Computed values

Within GGA-PBEsol, Cuᵢ[0] in SiGe (space group Pmma) (32-atom supercell, Si-rich conditions) is found to have a defect formation energy of 1.56 eV.